Computed values

Within transition-state theory on rev-vdW-DF2//r2SCAN+rVV10, the reaction AlMe2(OiPr) → AlMe(OiPr)* + Me* (AlMe2(OiPr) = isopropoxodimethylaluminium) at a full inhibitor layer of bis(dimethylamino)dimethylsilane (bound by SiMe2(NMe2)2 → SiC6H17N2* + ½ H2; 1.9 per nm²) on bare Ru(0001) (1.57 nm² cell, gas at 10 Pa) (remark: not checked against measurements; from a constrained structure, not a true saddle; the inhibitors move aside, over an unknown barrier; the product can fall back, so it assumes a further step that takes 1 s; the top may be a constrained point on the way into the layer; with estimated vibrations) is found to have a log10 of the net turnover frequency in s⁻¹ at 150 °C, neglecting competing reactions of -5.4, a log10 of the net turnover frequency in s⁻¹ at 250 °C, neglecting competing reactions of -7.4 and a log10 of the net turnover frequency in s⁻¹ at 350 °C, neglecting competing reactions of -8.7.

The reaction [C4H4N]* + MoCl5 → Cl* + [C4H4N]MoCl4 at a full inhibitor layer of pyrrole (bound by pyrrole + OH* → C4H4N* + H2O; 2.7 per nm²) on amorphous Al$_{2}$O$_{3}$ with 7.2 OH/nm² (in-plane cell area 1.11 nm², pressure of the gas 10 Pa) was studied in transition-state theory on r2SCAN+rVV10 (remark: not checked against measurements; from a constrained structure, not a true saddle; one patch of a glass that a learned potential made; the slab has a lower form; with estimated vibrations), where its log10 of the net turnover frequency in s⁻¹ at 250 °C, neglecting competing reactions equals -5.8, its log10 of the net turnover frequency in s⁻¹ at 400 °C, neglecting competing reactions equals -5.1 and its log10 of the net turnover frequency in s⁻¹ at 550 °C, neglecting competing reactions equals -4.6.

Within transition-state theory on r2SCAN+rVV10, the reaction O-H* + RuCp2 → O-Ru(C5H5)* + CpH (RuCp2 = bis(cyclopentadienyl)ruthenium) at a full inhibitor layer of acetic acid (bound by AcOH + OH* → C2H3O2* + H2O; 0.7 per nm²) on methylated amorphous SiO2 (a model of SiOCH), with 2.8 Si-CH3 and 1.4 OH per nm² (1.45 nm² cell, gas at 10 Pa) (remark: not checked against measurements; one patch of a glass that a learned potential made; the slab may have a lower form; with estimated vibrations) is found to have a log10 of the net turnover frequency in s⁻¹ at 150 °C, neglecting competing reactions of -26.1, a log10 of the net turnover frequency in s⁻¹ at 250 °C, neglecting competing reactions of -20.3 and a log10 of the net turnover frequency in s⁻¹ at 350 °C, neglecting competing reactions of -16.4.

Within transition-state theory on rev-vdW-DF2//r2SCAN+rVV10, the reaction N-H* + Ru(chd)(CO)3 → N-Ru(CO)3(chd·H)* (Ru(chd)(CO)3 = tricarbonyl(1,3-cyclohexadiene)ruthenium) on amorphous Si3N4 with 4.3 NH2 and 4.3 NH per nm² (1.16 nm² cell, gas at 10 Pa) (remark: this method missed its lab check on sticking probabilities; a lower path may exist; its edge-sharing tetrahedra may be unusually reactive; one patch of a glass that a learned potential made; the product can fall back, so it assumes a further step that takes 1 s; the slab has a lower form; with estimated vibrations) is found to have a log10 of the net turnover frequency in s⁻¹ at 150 °C, neglecting competing reactions of -21.5, a log10 of the net turnover frequency in s⁻¹ at 250 °C, neglecting competing reactions of -20.0, a log10 of the net turnover frequency in s⁻¹ at 350 °C, neglecting competing reactions of -19.0 and a log10 of the net turnover frequency in s⁻¹ at 450 °C, neglecting competing reactions of -18.2.